α-cristobalite SiO2(101) surface with 4.9 single silanol groups per nm², band of the O-H stretch of weakly hydrogen-bonded OH bonded to Si (the lower in wavenumber of 2 such; one mode per cell) at the reacting site before the step O-HfCl3* + N2H4 → O-HfCl2(NHNH2)* + HCl (earlier: HfCl4 binds at O-H and loses Cl as HCl), computational cell 1.6 nm² in area by DFT (PBEsol) (remark: not checked against measurements; rough, from few k-points) -> infrared intensity (per cell, summed over both in-plane directions) 790 km/mol
otherwise clean Si(001)-2×1, band of the bend of GeH bonded to three Si (2 modes per cell) at the reacting site before the step Cl* + H* → HCl(g) (at the two atoms of one dimer (Si-Cl and Ge-H)), 2.4 nm² cell by r2SCAN+rVV10 (remark: not checked against measurements; this method's intensities are noisy on Si and Ge, and weak ones by twofold or more) -> infrared intensity (per cell, field normal to the surface) 4.2 km/mol